α-quartz SiO2(0001) with 9.7 F per nm², etch step (*O)2SiF2 + HF(g) + NH3(g) → (*O)SiF3 + *OH + NH3(g) (HF breaking the Si-O back bond, with NH3 as the proton's relay), 1.44 nm² cell
functional: RPBE//r2SCAN+rVV10
remark: not checked against measurements; a better way to the gas may need less
desorption energy of the gaseous product: 0.27 eV

a-Si₃N₄ with 4.3 NH₂/nm² and 4.3 NH/nm², etch step (*N)2SiF2 + HF(g) + HF(g) → (*N)SiF3 + *NH + HF(g) (HF breaking the Si-N back bond, with a second HF as the proton's relay; once the site has reacted with 1 HF), reacting Si: initial d(Si-F) = 1.59, 1.61 Å, d(Si-N) = 1.73, 1.75 Å, 1.73 Å bond broken, 1.16 nm² supercell
functional: r2SCAN+rVV10
remark: not checked against measurements; a better way to the gas may need less; its edge-sharing tetrahedra may be unusually reactive; one patch of a glass that a learned potential made; one site of one small amorphous model; the surface is metastable, as it has a lower form
desorption energy of the gaseous product: 0.79 eV